r2SCAN gives Te incorporated on the Ag sublattice (TeAg) in chalcopyrite AgGaS₂ (10% Te) a cell spin magnetic moment of 1 Bohr magnetons and a maximum local spin moment of 0.374 Bohr magnetons.

PBEsol predicts that Ga incorporated on the Ge sublattice (GaGe) in monoclinic K₃GeSe₃ (space group C2/m) (1 in 4) (remark: doubtful) has a cell spin magnetic moment of 0.500 Bohr magnetons and a maximum local spin moment of 0.059 Bohr magnetons.

r2SCAN predicts that N incorporated on the O sublattice (NO) (site 2 of 6) in monoclinic LaTiNbO₆ (space group C2) (1 in 24) has a cell spin magnetic moment of 1 Bohr magnetons and a maximum local spin moment of 0.616 Bohr magnetons.

r²SCAN+rVV10 predicts that Sb incorporated on the Ge sublattice (SbGe) in monoclinic ordered LiSn₀.₅Ge₀.₅S₂ (space group Cm) (1 in 4) has a cell spin magnetic moment of 1 Bohr magnetons and a maximum local spin moment of 0.211 Bohr magnetons.

r²SCAN+D3(BJ) predicts that Ta incorporated on the As sublattice (TaAs) (6-fold site) in monoclinic As₂Te₃ (1 in 12) (remark: doubtful: the moment doesn't fit the electron count, so bands are partly filled on this k-mesh) has a cell spin magnetic moment of 1.25 Bohr magnetons and a maximum local spin moment of 0.728 Bohr magnetons.

GAM gives Sc incorporated on the Ni sublattice (ScNi) in spinel Ni₂GeO₄ (1 in 8) a cell spin magnetic moment of 13 Bohr magnetons and a maximum local spin moment of 1.509 Bohr magnetons.

PBEsol gives a neutral P vacancy in BPSe4 (space group I-4) (30-atom cell) a cell spin magnetic moment of 0.925 Bohr magnetons and a maximum local spin moment of 0.067 Bohr magnetons.

PBEsol+D3(BJ) gives a neutral Ba monovacancy (VBa) in orthorhombic BaZnO₂ (space group Cmcm) (32-atom cell) (remark: doubtful) a cell spin magnetic moment of 0.450 Bohr magnetons and a maximum local spin moment of 0.076 Bohr magnetons.